| Crystal | Case | Theory | Remark | Result |
|---|---|---|---|---|
| (110) face of germanium capped with hydrogen atoms | reaction SiHCl3(g) + H* → SiHCl2* + HCl(g) (exchange with a surface group; the two bonds swap partners) at a surface Ge atom, lateral cell area of 1.36 nm² | r2SCAN+rVV10 | - | d(Si–Ge) at the TS (bond formed) 2.76 angstrom; d(Cl–H) at the TS (bond formed) 1.79 angstrom; transition-state interatomic distance of the Si–Cl bond broken in the reaction 2.75 angstrom; transition-state interatomic distance of the Ge–H bond broken in the reaction 1.90 angstrom; lower bound on the imaginary vibrational wavenumber of the transition state 727 cm^-1 |
| bare Ru(0001) surface | reaction [C2H5S]* + Hf(NMe2)4 → NMe2* + [C2H5S]Hf(NMe2)3 (Hf(NMe2)4 = tetrakis(dimethylamido)hafnium) at a full inhibitor layer of diethyl sulfide (bound by Et2S → C2H5S* + C2H5*; 2.5 per nm²), slab cell with a surface area of 1.57 nm² | rev-vdW-DF2//r2SCAN+rVV10 | not checked against measurements | reaction energy including product desorption, relative to the separated reactants 1.98 eV |